## alpha-titanium
DFT (LDA) results
DOS near E<sub>F</sub> (about ±0.2 eV): 1.134 states/eV per atom